[r2SCAN+rVV10] Cd₅OS₄ in I-4, No. 82, neutral Vac_Cd defect, Cd-rich: defect formation energy = 4.06 eV
[r2SCAN] ScAl₂Ge in I4/mmm, No. 139: formation energy = -0.44 eV/atom